Calculated properties

| Crystal | Space group | Case | Method | Remark | Result |
|---|---|---|---|---|---|
| monoclinic AlAgGeSe2S2 | C2 | - | r²SCAN | - | total (electronic + ionic) dielectric constant 8.8 |
| monoclinic strontium aluminate | C2 | -0.75% biaxial strain in the (010) plane | r²SCAN | - | a 8.907 Å; unit-cell edge length b 5.101 Å; lattice parameter c 8.437 Å; density ρ 3.569 g/cc; average distance from each atom to its closest neighbor 1.856 Å; shortest Sr–X distance (X in the first shell) 2.500 Å |
| 9R-barium ruthenate | R-3m | +3.6% shear strain between [1-100] and [11-20] | HSE06 | - | calculated Eg 0.00 eV |
| tetragonal ordered LaIn0.5Ga0.5 | P4/mmm | - | HSE06 | doubtful: it includes the strain energy of another functional's geometry | E_form -0.63 eV atom⁻¹ |
| tetragonal CuAg | P4/mmm | - | EAM (force field) | - | single-crystal elastic constant C44 56.21 GPa; polycrystalline Poisson's ratio ν (Hill average) 0.369; aggregate compressional wave velocity VP 4.118 km/s; isotropic aggregate VS 1.877 km/s; Debye characteristic temperature from elastic data 255.9 K |
| tetragonal Pt3YP | I4mm | - | r²SCAN | - | ρ(300 K) 23.7 μΩ-cm |
| tetragonal Sn4AuAg | P4/mmm | - | PET-OMat-S (machine-learned potential) | - | modulus of rigidity (Hill average) 4.44 GPa; aggregate Young's modulus Y (VRH) 12.93 GPa; single-crystal elastic constant C11 58.20 GPa; single-crystal elastic constant C12 51.24 GPa; single-crystal elastic constant C13 46.00 GPa; single-crystal elastic constant C33 59.90 GPa |
| tetragonal TiHf2In | P4/mmm | - | HSE06 | - | volume per atom 21.0 A^3/atom |